Calculated properties

r2SCAN+rVV10 run on monoclinic Ba3Sn2S7 (P21/c) finished: E_f = -1.56 eV/atom
GGA-PBEsol run on TiPd5Si (P4/mmm) finished: net spin moment = 0.00 μB/atom
r²SCAN run on monoclinic ZrSnTe4 (P2/m) finished: net spin moment = 0.00 μB/atom
r²SCAN run on orthorhombic MgIrGa (Pnma) finished: E_f = -0.50 eV/atom
r²SCAN run on orthorhombic La3BO3N2 (Pnma) finished: cell volume per atom = 14.4 Å3/atom
HSE run on rhombohedral CuIrF6 (R-3) finished: theoretical electronic band gap = 2.01 eV
r2SCAN+rVV10 run on orthorhombic La3Pd2Cu9 (Immm) finished: net spin moment = 0.00 μB/atom
HSE run on trigonal TiGe2O6 (P-31m) finished: theoretical lowest direct bandgap = 4.13 eV, theoretical band gap with SOC = 3.74 eV
the study of a defect (r2SCAN, against HSE06's band edges) run on tetragonal BaSr3Ti4O12 (I4mm), interstitial aluminum finished: defect formation energy at mid-gap under the most favorable growth conditions = -0.95 eV, formation energy of the interstitial with the Fermi level at midgap, referenced to the pure element = -1.58 eV
r²SCAN run on Ti2Ni2In (P42/mnm) finished: ρ_calc = 7.40 g/cm3, formation energy with respect to competing phases = -67 meV atom⁻¹, E_coh = 4.64 eV/atom, Fermi-level density of states = 0.63 per eV per atom
r²SCAN run on tetragonal AgIn2AsS2 (I-4m2), neutral sulfur vacancy finished: net magnetic moment of the vacancy supercell relative to the pristine supercell = 0.00 μB
r²SCAN run on orthorhombic YNb2O5N (Pnma), (201)-oriented surface finished: E_surf = 1.00 J m-2
r²SCAN run on tetragonal NaAcS2 (I41/amd), (001)-oriented surface finished: ionization energy = 4.67 eV
r2SCAN+rVV10 run on MgHg3Se4 (P-43m) finished: theoretical electronic band gap = 0.27 eV
r2SCAN+rVV10 run on orthorhombic strontium indium sulfide (SrIn2S4) (Pnma), (001)-oriented surface finished: E_surf = 0.79 J m-2
r²SCAN run on tetragonal Cr2Rh3 (I4/mmm), (103)-oriented surface finished: E_surf = 2.31 J m-2
vdW-DF3-opt2 run on trigonal InGaSeS (P-3m1) finished: E_f = -0.54 eV/atom
r²SCAN run on orthorhombic Nb2CuSi2 (Immm), (112)-oriented surface finished: E_surf = 1.93 J m-2
HSE06+D3 run on ScSb15Br48 (Cm) finished: cell volume per atom = 31.5 Å3/atom
r2SCAN+rVV10 run on SrGa4O7 (C2/c), (100) surface finished: E_surf = 1.49 J m-2
r2SCAN+rVV10 run on LiAgGa2 (P4/mmm) finished: theoretical electronic band gap = 0.00 eV
r2SCAN+U run on α-vanadium pentoxide (Pmmn) finished: ΔV/V0 on Li insertion = 12.0 %, average lithium insertion voltage = 3.34 V, energy above competing phases after full Li insertion = 43 meV atom⁻¹, lithium atoms accommodated per host formula unit = 1, average binding energy of interstitial Li = 3.34 eV
HSE run on SmVO4 (I41/a) (remark: 4f levels left out) finished: theoretical electronic band gap = 4.50 eV
r²SCAN run on Bi8In3Nb4WO28 (P1) finished: shear modulus = 44 GPa, elastic modulus = 112 GPa
r²SCAN run on triclinic Mn2Al13 (P-1), neutral manganese vacancy finished: net magnetic moment of the vacancy supercell relative to the pristine supercell = 2.08 μB
r2SCAN+rVV10 run on orthorhombic Ba5Zn6 (Cmmm) finished: net spin moment = 0.00 μB/atom
r²SCAN run on hexagonal Lu5Si3C (P63/mcm), (20-21)-oriented surface finished: E_surf = 1.41 J m-2
r2SCAN+rVV10 run on rhombohedral CaCdO2 (R-3m) finished: shear modulus = 62 GPa, elastic modulus = 162 GPa
r²SCAN run on cubic La6Mg22Al (Fm-3m), (110)-oriented surface finished: H2 adsorption energy ΔE_ads in the molecular state from r2SCAN = -0.16 eV
r2SCAN, against HSE06's band edges run on rhombohedral BaSrO2 (R-3m), interstitial copper finished: min(ET − EV, EC − ET) for the deepest defect level = 1.49 eV
r²SCAN run on Mg4GeN4 (P-1) finished: bulk modulus = 135 GPa
r2SCAN+rVV10 run on monoclinic ZnInGeSb3 (Cm) finished: net spin moment = 0.00 μB/atom